crystal & space group & theory & E$_{form}$ [eV atom⁻¹] \\
\hline
rhombohedral ZnCu$_3$Mg$_2$ & R$\bar{3}$m & GGA-PBE & -0.18 \\